Computed values

Within PBEsol, the point defect V_Y^0 (next to 2 C and 1 N) in Y8C3N (R-3m, rhombohedral) (vs. pure elements, 24 atoms/cell) is found to have an energy of formation of 3.38 eV.
Within r²SCAN+D3(BJ), the point defect In_Ga^0 (site 3 of 3) in InGa3AlN5 (R3m, rhombohedral) (vs. pure elements, 40 atoms/cell) (remark: doubtful: it includes the strain energy of another functional's geometry) is found to have an energy of formation of 1.47 eV.
Within PBEsol, the point defect V_La^0 in La2Ni2Sn (P4/mbm, tetragonal) (vs. pure elements, 30 atoms/cell) is found to have an energy of formation of 3.51 eV.
Within HSE06, a neutral O interstitial in Ag5InF8 (I-4) (28-atom cell, from the pure elements) (remark: doubtful: it includes the strain energy of another functional's geometry) is found to have an energy of formation of 2.91 eV.
Within vdW-DF2, a neutral La vacancy in LiLa2MoO6 (P21/c) (40-atom cell, from the pure elements) (remark: doubtful: it includes the strain energy of another functional's geometry) is found to have an energy of formation of 5.01 eV.
Within r2SCAN, the point defect V_C^0 (site 3 of 3) in HfNb5C3N3 (P3m1, trigonal) (vs. pure elements, 48 atoms/cell) is found to have an energy of formation of 1.31 eV.
Within OFR2, the point defect H_i^0 in Hf2AlN MAX phase (P63/mmc, hexagonal) (vs. pure elements, 32 atoms/cell) (remark: doubtful: it includes the strain energy of another functional's geometry) is found to have an energy of formation of -0.12 eV.
The point defect N_i^0 in ordered Sc0.5In0.5N (C2/c, monoclinic) (vs. pure elements, 32 atoms/cell) was studied in LDA (remark: doubtful: it includes the strain energy of another functional's geometry), where its energy of formation equals 2.51 eV.
Within BEEF-vdW, the point defect V_Bi^0 in ScZrBi (I4/mmm, tetragonal) (vs. pure elements, 30 atoms/cell) (remark: doubtful: it includes the strain energy of another functional's geometry) is found to have an energy of formation of 3.35 eV.
Within PBEsol, the point defect V_Ir^0 (site 1 of 4) in ScTi2Ir9 (P4/mmm, tetragonal) (vs. pure elements, 48 atoms/cell) is found to have an energy of formation of 2.55 eV.
Within PBEsol, the point defect Fe_Zr^0 (13-fold site) in Zr6FeAl2 (P-62m, hexagonal) (vs. pure elements, 27 atoms/cell) is found to have an energy of formation of 1.47 eV.
Within HSE06, the point defect V_Pd^0 (site 2 of 5) in HfPd14Ag (P4/mmm, tetragonal) (vs. pure elements, 32 atoms/cell) (remark: doubtful: it includes the strain energy of another functional's geometry) is found to have an energy of formation of 1.17 eV.
Within PBEsol, a neutral H interstitial in BaMgAsH (P4/nmm) (32-atom cell, from the pure elements) is found to have an energy of formation of 1.13 eV.
The point defect Sb_i^0 in Sb3Se2 (R-3m, rhombohedral) (antimony-rich, 35 atoms/cell) was studied in rVV10, where its energy of formation equals 0.66 eV.
The point defect Se_V^0 in MoVSe4 (Pmma, orthorhombic) (vs. pure elements, 24 atoms/cell) was studied in LDA (remark: doubtful: it includes the strain energy of another functional's geometry), where its energy of formation equals 3.71 eV.
Within HSE06, the point defect V_Zn^0 (site 2 of 3) in Sr2Zn4Ga3Ge (C222, orthorhombic) (vs. pure elements, 30 atoms/cell) (remark: doubtful: it includes the strain energy of another functional's geometry) is found to have an energy of formation of 1.35 eV.
Within HSE06, the point defect V_Bi^0 in MnPd6Bi (P4/mmm, tetragonal) (vs. pure elements, 32 atoms/cell) (remark: doubtful: it includes the strain energy of another functional's geometry) is found to have an energy of formation of 3.01 eV.
Within r2SCAN, a neutral Co vacancy in CuCoNiO4 (Imma) (28-atom cell, from the pure elements) (remark: doubtful: the reference from which the result counts may be unsound) is found to have an energy of formation of 4.53 eV.
The point defect H_i^0 in Si (P2221, orthorhombic) (vs. pure elements, 72 atoms/cell) was studied in HSE06, where its energy of formation equals 1.56 eV.
Within optB86b-vdW, the point defect V_Si^0 (site 3 of 6) in ordered Si0.5Sn0.5 (Pmm2, orthorhombic) (silicon-rich, 24 atoms/cell) (remark: doubtful: it includes the strain energy of another functional's geometry) is found to have an energy of formation of 0.29 eV.
Within PET-OMat-S (machine-learned potential), the point defect V_Al^0 (site 3 of 3) in Al5N4P (I-4m2, tetragonal) (vs. pure elements, 50 atoms/cell) is found to have an energy of formation of 5.17 eV.
Within PET-MAD-S 1.6+D3(BJ) (machine-learned potential), the point defect Sb_Al^0 (next to 1 As and 3 Sb) in GaAl2AsSb2 (Cm, monoclinic) (vs. pure elements, 36 atoms/cell) is found to have an energy of formation of 1.85 eV.
Within r2SCAN, the point defect P_Sb^0 (site 2 of 5) in In6PSb5 (Cm, monoclinic) (vs. pure elements, 36 atoms/cell) is found to have an energy of formation of 0.04 eV.
Within r2SCAN, a neutral N vacancy (site 1 of 3) in In2Al2N3P (Pm) (32-atom cell, from the pure elements) is found to have an energy of formation of 1.36 eV.
A neutral Nb vacancy (site 4 of 5) in Nb5WC2N4 (P3m1) (48-atom cell, from the pure elements) was studied in r²SCAN+D3(BJ)-ATM, where its energy of formation equals 4.21 eV.
The point defect Li_i^0 in PbRuTeO6 (P312, trigonal) (vs. pure elements, 27 atoms/cell) was studied in r2SCAN, where its energy of formation equals -2.18 eV.
Within r²SCAN+SOC, the point defect Sb_Te^0 in Ba4SbTe2Br (I4/mmm, tetragonal) (vs. pure elements, 40 atoms/cell) is found to have an energy of formation of 2.26 eV.
Within HSE06, a neutral vanadium-on-Pt antisite defect in V2RhPt (Cmmm, orthorhombic) (vs. pure elements, 32 atoms/cell) (remark: doubtful: it includes the strain energy of another functional's geometry) is found to have an energy of formation of 1.82 eV.
Within r²SCAN+SOC, the point defect V_Au^0 (site 2 of 4) in AuAgIn (P3m1, trigonal) (vs. pure elements, 48 atoms/cell) (remark: doubtful: it includes the strain energy of another functional's geometry) is found to have an energy of formation of 0.45 eV.
The point defect Sn_Sc^0 in Sc3Cu4Sn2 (P31m, trigonal) (vs. pure elements, 27 atoms/cell) was studied in r²SCAN+SOC (remark: doubtful: it includes the strain energy of another functional's geometry), where its energy of formation equals 2.28 eV.
The point defect Co_Cu^0 in CoNi2Cu (P4/mmm, tetragonal) (vs. pure elements, 32 atoms/cell) was studied in r2SCAN, where its energy of formation equals -0.05 eV.
The point defect V_S^0 (next to 4 Cd) in Cd3Zn3S2Se4 (P3m1, trigonal) (vs. pure elements, 48 atoms/cell) was studied in vdW-DF-cx (remark: doubtful: it includes the strain energy of another functional's geometry), where its energy of formation equals 2.75 eV.